Relaxed structures from a DFT study of interstitial C near the interface of Al2O3 on 4H-SiC(0001)

They can include metastable forms and reference structures, such as a clean host or a free molecule. Learned potentials proposed many of the starting structures, and made any amorphous part.

A periodic cell (Al100C151H8O162Si150, charge +1, net moment 1 μB), relaxed in HSE06:
571
Lattice="10.6706 11.0892 0 -11.5242 11.0892 0 0.2194 0.2714 24.2736" pbc="T T T"
C -3.355 11.879 0.122
C 7.74 11.877 0.133
C -0.782 3.074 0.225
C -3.793 3.739 0.223
C -4.622 6.647 0.234
C 0.429 8.202 0.21
C -5.52 9.619 0.185
C 5.577 9.62 0.19
C -1.208 14.16 0.225
C -4.22 14.828 0.216
C -7.252 15.521 0.183
C 3.845 15.518 0.186
C -5.048 17.738 0.229
C 0 19.287 0.214
C 0.047 0.08 0.296
C -7.678 7.505 0.278
C 3.42 7.509 0.276
C -2.425 8.906 0.251
C -8.519 10.469 0.278
C 2.579 10.471 0.28
C -0.379 11.173 0.291
C -6.36 12.598 0.32
C 4.738 12.598 0.328
C -2.855 19.992 0.256
C 2.207 2.329 0.373
C 1.282 5.228 0.371
C -1.647 5.971 0.433
C 1.778 13.416 0.377
C 0.853 16.312 0.364
C -2.074 17.059 0.431
Si -2.5 2.512 0.799
Si -6.368 6.181 0.774
Si 4.729 6.184 0.77
Si -4.211 8.393 0.795
Si 6.885 8.393 0.798
Si -5.048 11.346 0.805
Si 6.048 11.346 0.815
Si -2.927 13.601 0.795
Si -5.926 14.351 0.847
Si 0.45 1.831 0.884
Si -3.376 5.44 0.912
Si 1.695 7.007 0.869
Si -7.186 9.199 0.905
Si 3.911 9.202 0.908
Si -10.233 9.889 0.891
Si 0.865 9.893 0.889
Si -2.106 10.674 0.857
Si 8.991 10.671 0.863
Si 0.023 12.921 0.889
Si 5.171 14.35 0.854
Si -3.802 16.53 0.907
Si 1.267 18.092 0.868
Si 2.626 4.047 1.005
Si -1.193 7.692 0.989
Si -8.044 12.152 0.989
Si 3.054 12.153 0.993
Si 2.199 15.134 1.007
Si -1.62 18.779 0.994
Si -0.401 4.732 1.057
Si -0.828 15.819 1.054
C -2.507 2.512 2.731
C -6.371 6.216 2.711
C 4.726 6.218 2.708
C -4.199 8.431 2.714
C 6.897 8.431 2.718
C -5.064 11.378 2.725
C 6.032 11.377 2.734
C -2.932 13.603 2.727
C 0.481 1.795 2.779
C -3.375 5.462 2.796
C 1.74 6.96 2.775
C -1.225 7.699 2.844
C -7.216 9.196 2.778
C 3.88 9.198 2.782
C -10.193 9.916 2.781
C 0.905 9.919 2.78
C -2.083 10.661 2.756
C 9.012 10.658 2.761
C -8.061 12.139 2.831
C 3.036 12.139 2.837
C 0.056 12.885 2.784
C 5.166 14.349 2.759
C -5.93 14.351 2.751
C -3.801 16.552 2.792
C 1.314 18.046 2.776
C -1.652 18.787 2.847
C 2.608 4.017 2.85
C -0.389 4.732 2.887
C 2.182 15.105 2.854
C -0.814 15.821 2.886
Si -1.238 1.293 3.396
Si -2.11 4.224 3.435
Si -5.089 4.987 3.393
Si 3.037 5.752 3.415
Si -2.946 7.196 3.407
Si -5.92 7.94 3.357
Si 5.177 7.94 3.358
Si -8.92 8.682 3.41
Si 2.176 8.683 3.411
Si -0.808 9.433 3.417
Si -3.789 10.155 3.375
Si 7.306 10.154 3.383
Si -6.762 10.902 3.411
Si 4.334 10.903 3.42
Si -9.778 11.638 3.418
Si 1.32 11.639 3.424
Si -1.663 12.385 3.396
Si -4.64 13.109 3.363
Si 6.456 13.108 3.371
Si -7.62 13.87 3.433
Si 3.477 13.87 3.442
Si -2.536 15.316 3.432
Si -5.515 16.077 3.386
Si 2.61 16.84 3.418
Si -3.373 18.285 3.408
Si -1.235 20.522 3.421
Si 0.901 3.502 3.46
Si 0.051 6.47 3.459
Si 0.475 14.592 3.465
Si -0.375 17.559 3.462
C 0.903 3.501 5.335
C -2.1 4.234 5.32
C 3.035 5.735 5.308
C 0.047 6.463 5.334
C -2.947 7.203 5.299
C -5.928 7.942 5.266
C 5.169 7.94 5.269
C 2.178 8.679 5.304
C -0.807 9.431 5.305
C -3.794 10.156 5.275
C 7.298 10.155 5.286
C -6.778 10.899 5.297
C 4.315 10.9 5.31
C -9.774 11.638 5.306
C 1.324 11.637 5.315
C -1.659 12.384 5.298
C 9.434 12.382 5.296
C -4.649 13.112 5.271
C 6.446 13.109 5.281
C -7.629 13.86 5.314
C 3.466 13.858 5.327
C 0.478 14.591 5.342
C -2.524 15.328 5.318
C -5.511 16.078 5.284
C 5.584 16.075 5.293
C 2.609 16.824 5.313
C -0.377 17.555 5.338
C -3.374 18.292 5.3
C 1.753 19.769 5.303
C -1.236 20.522 5.308
Si 0.471 1.776 5.935
Si 2.613 4.004 5.932
Si -0.387 4.733 5.941
Si -3.377 5.478 5.92
Si 4.745 6.221 5.918
Si 1.752 6.956 5.94
Si -1.239 7.702 5.925
Si -4.227 8.436 5.911
Si 6.87 8.432 5.916
Si -7.207 9.173 5.917
Si 3.889 9.169 5.917
Si 0.899 9.909 5.93
Si -2.092 10.658 5.915
Si 9.001 10.658 5.921
Si -5.072 11.387 5.906
Si 6.021 11.387 5.921
Si -8.063 12.131 5.92
Si 3.032 12.131 5.935
Si 0.047 12.867 5.944
Si -2.952 13.605 5.922
Si 8.145 13.601 5.929
Si 5.178 14.349 5.925
Si -5.918 14.352 5.913
Si 2.185 15.095 5.944
Si -0.812 15.826 5.945
Si -3.803 16.569 5.92
Si 4.316 17.315 5.921
Si 1.33 18.049 5.945
Si -1.666 18.793 5.927
Si 0.474 21.001 5.929
C 0.473 1.775 7.819
C 2.611 3.998 7.816
C -0.388 4.731 7.824
C -3.368 5.483 7.801
C 4.746 6.216 7.807
C 1.747 6.946 7.824
C -1.238 7.704 7.804
C -4.232 8.438 7.798
C 6.865 8.43 7.805
C -7.214 9.175 7.812
C 3.881 9.165 7.812
C 0.901 9.899 7.817
C -2.094 10.658 7.802
C 8.994 10.659 7.808
C -5.084 11.384 7.791
C 6.004 11.382 7.816
C -8.065 12.133 7.803
C 3.025 12.13 7.831
C 0.053 12.866 7.835
C -2.957 13.607 7.811
C 8.138 13.6 7.82
C 5.18 14.349 7.818
C -5.916 14.355 7.8
C 2.186 15.092 7.834
C -0.809 15.825 7.828
C -3.792 16.574 7.803
C 4.317 17.316 7.809
C 1.328 18.041 7.829
C -1.666 18.796 7.805
C 0.475 20.994 7.812
Si -0.822 2.999 8.436
Si 1.324 5.217 8.449
Si -1.665 5.985 8.437
Si -4.641 6.712 8.442
Si 3.456 7.434 8.435
Si -2.528 8.93 8.428
Si 8.569 8.93 8.438
Si -5.508 9.663 8.45
Si -8.494 10.414 8.445
Si 2.601 10.397 8.443
Si -0.379 11.129 8.435
Si -3.391 11.878 8.427
Si -6.353 12.628 8.415
Si 4.734 12.625 8.444
Si -9.338 13.363 8.441
Si -1.25 14.094 8.433
Si -4.218 14.866 8.448
Si -7.202 15.578 8.431
Si 3.902 15.59 8.434
Si -2.089 17.077 8.442
Si 0.041 19.27 8.447
Si -0.811 22.221 8.43
Si 0.466 8.175 8.454
Si 5.588 9.649 8.452
Si 7.7 11.874 8.45
Si 1.76 13.374 8.469
Si 6.885 14.864 8.453
Si 0.899 16.319 8.463
Si -5.069 17.792 8.451
Si 3.033 18.543 8.451
C -0.839 2.986 10.32
C -1.648 6.002 10.309
C -4.631 6.71 10.321
C 3.44 7.413 10.324
C -2.535 8.936 10.305
C 8.561 8.938 10.318
C -8.498 10.43 10.348
C -0.374 11.116 10.323
C -3.416 11.87 10.32
C -6.355 12.641 10.287
C 4.713 12.635 10.349
C -1.268 14.082 10.311
C -7.204 15.568 10.326
C 3.915 15.59 10.319
C -2.069 17.094 10.315
C -5.063 17.781 10.34
C 0.047 19.263 10.341
C -0.813 22.21 10.31
C 1.321 5.196 10.351
C 0.473 8.162 10.362
C 5.569 9.629 10.354
C -5.522 9.658 10.355
C 2.597 10.395 10.354
C 7.66 11.865 10.355
C -9.336 13.368 10.352
C 1.763 13.393 10.42
C -4.21 14.887 10.363
C 6.896 14.886 10.365
C 0.9 16.309 10.369
C 3.023 18.54 10.351
Si 0.464 1.761 10.893
Si 2.619 3.998 10.941
Si -0.413 4.729 10.925
Si 4.756 6.204 10.931
Si 3.866 9.114 10.921
Si -2.116 10.653 10.88
Si 8.985 10.658 10.908
Si 3.01 12.117 10.93
Si -8.042 12.158 10.949
Si 0.018 12.859 10.901
Si -2.986 13.59 10.882
Si 8.117 13.59 10.907
Si -5.91 14.351 10.912
Si 5.198 14.37 10.91
Si -0.835 15.82 10.936
Si 4.344 17.324 10.929
Si 0.468 20.983 10.941
Si -3.319 5.549 11.023
Si 1.742 6.903 10.953
Si -1.258 7.721 10.957
Si -4.236 8.425 10.982
Si 6.869 8.407 10.993
Si -7.231 9.176 10.952
Si 0.893 9.877 10.973
Si -5.131 11.384 10.968
Si 5.938 11.35 10.99
Si 2.226 15.152 10.976
Si -3.736 16.624 11.028
Si 1.318 18.031 10.967
Si -1.672 18.818 10.959
H 0.486 1.71 12.369
H 4.715 6.187 12.421
H 0 12.792 12.371
H 4.348 17.314 12.417
O -0.486 4.716 12.512
O -2.063 10.719 12.518
O 9.078 10.751 12.541
O -3.122 13.518 12.542
O -0.935 15.739 12.52
O 2.777 4.012 12.625
O 1.831 6.849 12.618
O -1.384 7.909 12.614
O -4.216 8.291 12.58
O 6.908 8.268 12.594
O 3.733 9.098 12.585
O -7.365 9.283 12.605
O 0.901 9.707 12.637
O 5.618 11.321 12.6
O -5.357 11.439 12.598
O -7.897 12.258 12.626
O 8.023 13.524 12.571
O -5.922 14.283 12.585
O 5.254 14.343 12.579
O 2.483 15.362 12.626
O 1.393 18.022 12.636
O -1.778 19.001 12.614
O 0.446 20.802 12.586
O -3.113 5.735 12.65
O 2.948 11.886 12.716
O -3.493 16.772 12.663
Al 4.251 10.593 13.481
Al -6.857 10.851 13.476
Al -7.509 13.983 13.546
Al -3.046 7.415 13.553
Al 2.073 8.404 13.644
Al -2.207 15.216 13.62
Al -3.391 18.526 13.552
Al -1.634 4.193 13.704
Al -1.074 9.43 13.662
Al -2.024 12.125 13.722
Al 9.164 12.186 13.723
Al -4.639 13.454 13.742
Al 3.845 14.403 13.716
Al 1.585 19.655 13.663
Al -1.368 20.568 13.682
C 2.656 12.808 13.77
Al 6.601 13.587 13.84
Al 2.564 5.384 13.939
Al 2.135 16.664 13.901
O -0.731 2.669 14.133
O -1.247 13.693 14.084
O -0.738 11.077 14.433
O 10.477 11.164 14.406
O 1.454 12.546 14.4
O -3.224 3.868 14.612
O -2.477 8.901 14.613
O 2.766 10.001 14.598
O -8.381 10.176 14.599
O -3.6 12.121 14.593
O 7.578 12.162 14.612
O -6.391 13.03 14.625
O -3.794 14.866 14.574
O -2.829 20.015 14.61
O 3.947 4.38 14.728
O 2.874 7.047 14.725
O 2.438 18.284 14.726
O 0.471 8.836 14.798
Al 0.957 10.689 14.758
O 5.037 13.433 14.78
O 3.597 15.784 14.808
O 0.048 19.938 14.778
Al -10.019 11.054 14.897
O -9.482 12.765 14.9
Al 0.23 13.899 14.934
O 0.892 15.601 14.914
O 1.289 4.546 14.985
Al 0.73 2.801 15.083
O -1.262 5.336 15.063
O -5.955 10.471 15.137
O -1.722 16.255 15.053
O 5.133 10.608 15.159
O -3.844 17.901 15.232
O -3.491 6.827 15.253
Al -3.552 16.215 15.728
Al -3.069 5.195 15.77
Al -4.427 11.184 15.781
Al 6.742 11.233 15.796
Al 0.192 5.504 16.019
Al -0.244 16.554 15.956
Al -7.285 9.632 16.065
Al 3.838 9.659 16.112
Al -2.97 8.39 16.236
Al -6.788 12.475 16.243
Al 4.421 12.518 16.168
Al -3.356 19.478 16.217
Al -7.06 15.484 16.414
Al 2.867 7.184 16.484
Al 4.085 15.561 16.487
Al 2.416 18.281 16.49
O -0.133 2.415 16.65
O 1.006 6.92 16.632
O -10.522 10.705 16.644
O 0.62 10.714 16.581
O -0.456 13.479 16.554
O 0.548 17.987 16.572
Al -0.051 19.723 16.6
Al 0.377 8.619 16.666
O -6.572 8.029 16.838
O 4.559 8.047 16.803
O -5.271 15.466 16.754
O 5.865 15.508 16.831
O -8.798 8.904 16.855
O 2.335 8.906 16.874
O -3.739 10.023 16.901
O 7.374 10.02 16.888
O -5.126 12.48 16.888
O -7.627 11.134 17.033
O 3.465 11.21 16.97
O 6.026 12.467 16.957
O -7.464 13.874 17.138
O 3.63 13.893 17.073
O -1.399 8.46 17.156
O -1.81 19.556 17.153
O -2.128 5.116 17.337
O 3.289 5.558 17.269
O -2.608 16.159 17.316
O 2.843 16.669 17.305
Al 0.237 0.977 17.6
Al -0.167 12.054 17.555
O -0.038 15.789 17.613
O 0.405 4.716 17.663
O -3.807 7.461 17.725
Al -4.649 14.033 17.692
Al 6.454 14.05 17.741
Al -1.446 14.662 17.708
O -4.221 18.539 17.7
Al -1.016 3.596 17.787
Al 1.946 10.489 17.83
Al -9.18 10.458 17.867
O -2.949 13.706 18.035
O 8.136 13.769 18.138
Al -5.474 7.794 18.219
Al 5.65 7.804 18.203
Al 1.935 5.176 18.442
Al -2.434 6.523 18.377
O -9.666 12.206 18.399
O 1.44 12.208 18.365
Al 1.477 16.259 18.431
Al -2.869 17.571 18.356
O -1.411 11.213 18.517
O 9.648 11.241 18.548
Al 2.893 13.205 18.533
O 0.583 9.084 18.606
Al -8.223 13.206 18.585
O 0.156 20.157 18.63
Al -3.98 10.323 18.684
Al 7.143 10.339 18.681
O -5.552 9.494 18.902
O 5.556 9.508 18.878
Al -1.197 9.117 18.993
Al -1.622 20.163 18.985
O -0.417 2.604 19.237
O 2.418 3.564 19.228
O -0.834 13.669 19.158
O 1.984 14.641 19.191
O 2.712 10.018 19.322
O -1.267 7.28 19.446
O -8.404 10.006 19.36
Al -2.35 12.541 19.37
Al 8.737 12.565 19.423
O -5.335 14.558 19.354
O 5.74 14.564 19.386
O -1.699 18.334 19.423
O -5.735 6.472 19.527
O 5.369 6.48 19.513
O -4.125 11.921 19.524
O -6.905 12.282 19.488
O 4.195 12.289 19.47
O -2.907 9.326 19.617
O 8.191 9.308 19.611
O 6.967 11.918 19.561
O 1.719 6.453 19.692
Al -6.794 10.471 19.688
Al 4.32 10.478 19.687
O 1.265 17.521 19.69
O -2.954 5.54 19.766
Al 1.797 8.446 19.828
O -3.384 16.608 19.759
Al 1.352 19.516 19.848
Al -5.041 16.221 19.944
Al -4.61 5.138 19.955
Al 1.047 2.841 20.132
Al 0.615 13.915 20.094
Al -5.602 13.161 20.461
Al 5.49 13.153 20.476
O -7.719 8.133 20.613
O 3.397 8.16 20.603
Al -1.663 6.309 20.938
Al -2.093 17.384 20.927
O -0.887 9.721 20.953
O 1.1 12.454 21.045
O -1.318 20.798 20.96
Al -6.673 6.897 21.076
Al 4.43 6.909 21.062
O -9.994 12.459 21.067
O 0.688 4.189 21.194
O -1.896 12.27 21.182
O 9.201 12.264 21.218
O 0.253 15.252 21.178
Al 1.51 5.823 21.437
Al -2.576 9.2 21.416
Al 8.518 9.193 21.413
O -6.59 10.329 21.449
O 4.514 10.343 21.448
Al 1.075 16.894 21.43
O 1.374 9.098 21.514
Al -0.366 11.368 21.5
Al 10.732 11.356 21.507
O 0.94 20.178 21.532
O 3.429 5.487 21.61
O 3.994 13.642 21.619
O -7.098 13.657 21.611
O 2.995 16.56 21.611
O -0.067 6.852 21.743
O -2.815 7.414 21.723
O -0.501 17.931 21.738
O -3.244 18.492 21.71
O -4.639 5.159 21.788
O -4.315 13.436 21.788
O 6.782 13.437 21.803
O -5.072 16.244 21.779
O -5.368 7.884 21.864
O 5.731 7.887 21.862
O -1.845 4.705 22.019
O -3.828 10.374 21.966
O 7.271 10.367 21.974
O -2.273 15.783 22.013
Al -8.072 9.329 22.054
Al 3.03 9.338 22.053
Al -8.525 12.533 22.144
Al 2.56 12.532 22.141
Al -3.256 12.044 22.374
Al 7.835 12.039 22.391
Al -3.435 3.967 22.531
Al 0.001 8.533 22.535
Al -5.342 9.604 22.495
Al 5.755 9.605 22.499
Al -3.864 15.054 22.523
Al -0.436 19.613 22.54
Al -4.21 6.794 22.58
Al -7.582 15.165 22.626
Al 3.51 15.154 22.63
Al -4.637 17.881 22.575
Al -0.254 4.218 22.74
Al -0.681 15.29 22.733
O -7.57 8.046 23.138
O 3.526 8.056 23.137
O -1.731 9.157 23.127
O -8.339 10.961 23.053
O 2.755 10.962 23.052
O -2.168 20.228 23.131
O 2.617 2.818 23.193
O 1.23 5.262 23.23
O -11.144 11.421 23.158
O -0.046 11.45 23.152
O 2.181 13.902 23.196
O 0.799 16.338 23.223
H -6.165 12.866 23.5
H 4.931 12.865 23.508
H -1.379 6.287 23.618
H -1.8 17.375 23.617
